HSE predicts that Ac2CuO4 (I4/mmm) has a theoretical direct band gap of 3.33 eV and a theoretical band gap with SOC of 3.17 eV.